DFT results

FeCoIr2 (space group #123) was studied in r²SCAN, where its density of states at the Fermi level equals 0.61 per eV per atom.
Within r²SCAN, MgAu2Sb (space group P4/mmm) is found to have a density of states at the Fermi level of 0.28 per eV per atom.
La4CoBi (space group #15) was studied in r²SCAN, where its density of states at the Fermi level equals 0.72 per eV per atom.
Within r²SCAN, Dy4Co3Ga16 (space group #123) is found to have a density of states at the Fermi level of 0.16 per eV per atom.
Rb3Ce3MgSe8 (space group #166) was studied in r2SCAN+rVV10, where its density of states at the Fermi level equals 0.94 per eV per atom.
Within r²SCAN, SrCa12Zn6 (space group #204) is found to have a density of states at the Fermi level of 0.76 per eV per atom.
Within r²SCAN, FeNi9In2 (space group #123) is found to have a density of states at the Fermi level of 0.54 per eV per atom.
Within r²SCAN, Ba2In6Ga3 (space group #189) is found to have a density of states at the Fermi level of 0.41 per eV per atom.
NbNiSn (space group #194) was studied in r²SCAN, where its density of states at the Fermi level equals 0.68 per eV per atom.
NbPtB (space group #63) was studied in r²SCAN, where its density of states at the Fermi level equals 0.37 per eV per atom.
HfNb2Al4 (space group #139) was studied in r²SCAN, where its density of states at the Fermi level equals 0.23 per eV per atom.
Within r²SCAN, Ba6NiPdAu2 (space group R3) is found to have a density of states at the Fermi level of 0.47 per eV per atom.